{"compound": "interstitial H in non-crystalline In-Sc oxide of metal ratio In:Sc = 5:1", "system": "Q = -1, μ3-hydroxo, r(In–O) = 2.14, 2.36 Å, r(Sc–O) = 2.30 Å, shortest r(H···O′) = 1.61 Å", "method": "DFT-r2SCAN", "remark": "a learned potential made the glass; this method's wavenumbers just missed their lab check", "O-H stretching frequency in the harmonic approximation [cm-1]": 3078, "O–H bond distance [Å]": 0.994, "Bader charge of H [e]": 0.60}
{"compound": "amorphous indium hafnium zinc oxide (In:Hf:Zn = 3:1:2 in atomic ratio) with interstitial hydrogen", "system": "charge -1, H bonded to an O whose neighbours are Zn at 2.08 Å, In at 2.25 Å, In at 2.34 Å, next O at 1.77 Å from the H", "method": "DFT-r2SCAN", "remark": "a learned potential made the glass; this method's wavenumbers just missed their lab check", "O-H stretching frequency in the harmonic approximation [cm-1]": 3291, "O–H bond distance [Å]": 0.984, "Bader charge of H [e]": 0.59}
{"compound": "amorphous indium gallium tin oxide (In:Ga:Sn = 1:1:1 in atomic ratio) with interstitial hydrogen", "system": "q = +1, O–H group with O–Sn = 2.03, 2.17 Å and H···O = 1.97 Å to the next O", "method": "DFT-r2SCAN", "remark": "a learned potential made the glass; this method's wavenumbers just missed their lab check", "O-H stretching frequency in the harmonic approximation [cm-1]": 3374, "O–H bond distance [Å]": 0.985, "Bader charge of H [e]": 0.63}
{"compound": "interstitial H in amorphous Ga-Sn-Zn oxide (Ga:Sn:Zn = 1:2:4)", "system": "charge +1, as a hydroxyl whose O is bonded to Zn at 1.94 Å, Zn at 2.03 Å, with the next O 2.41 Å from H", "method": "DFT-r2SCAN", "remark": "a learned potential made the glass; this method's wavenumbers just missed their lab check", "O-H stretching frequency in the harmonic approximation [cm-1]": 3702, "O–H bond distance [Å]": 0.969, "Bader charge of H [e]": 0.59}
{"compound": "interstitial H in non-crystalline In-Si oxide of metal ratio In:Si = 14:1", "system": "charge state -1, H forms a hydroxyl on an O with three In neighbours (2.23, 2.27, 2.39 Å), nearest other O 1.72 Å from H", "method": "DFT-r2SCAN", "remark": "a learned potential made the glass; this method's wavenumbers just missed their lab check", "O-H stretching frequency in the harmonic approximation [cm-1]": 3099, "O–H bond distance [Å]": 0.996, "Bader charge of H [e]": 0.59}
{"compound": "interstitial H in non-crystalline In-Hf oxide of metal ratio In:Hf = 5:1", "system": "charge state -1, H forms a hydroxyl on an O with three In neighbours (2.25, 2.31, 2.36 Å), nearest other O 1.96 Å from H", "method": "DFT-r2SCAN", "remark": "a learned potential made the glass; this method's wavenumbers just missed their lab check", "O-H stretching frequency in the harmonic approximation [cm-1]": 3538, "O–H bond distance [Å]": 0.976, "Bader charge of H [e]": 0.59}
{"compound": "amorphous indium gallium magnesium oxide (In:Ga:Mg = 1:1:1 in atomic ratio) with interstitial hydrogen", "system": "q = -1, hydroxyl, r(O–Mg) = 2.00 Å, r(O–In) = 2.20 Å, r(H···O) = 1.84 Å for the next-nearest O", "method": "DFT-r2SCAN", "remark": "a learned potential made the glass; this method's wavenumbers just missed their lab check", "O-H stretching frequency in the harmonic approximation [cm-1]": 3443, "O–H bond distance [Å]": 0.978, "Bader charge of H [e]": 0.60}
{"compound": "interstitial H in amorphous In-Mg-Zn oxide (In:Mg:Zn = 3:1:2)", "system": "charge +1, as a hydroxyl whose O is bonded to Mg at 1.99 Å, Mg at 2.06 Å, In at 2.22 Å, with the next O 1.61 Å from H", "method": "DFT-r2SCAN", "remark": "a learned potential made the glass; this method's wavenumbers just missed their lab check", "O-H stretching frequency in the harmonic approximation [cm-1]": 2856, "O–H bond distance [Å]": 1.009, "Bader charge of H [e]": 0.61}
{"compound": "interstitial H in non-crystalline In-Ti oxide of metal ratio In:Ti = 5:1", "system": "charge state +1, H forms a hydroxyl on an O with three In neighbours (2.10, 2.22, 2.65 Å), nearest other O 1.47 Å from H", "method": "DFT-r2SCAN", "remark": "a learned potential made the glass; this method's wavenumbers just missed their lab check", "O-H stretching frequency in the harmonic approximation [cm-1]": 2457, "O–H bond distance [Å]": 1.030, "Bader charge of H [e]": 0.62}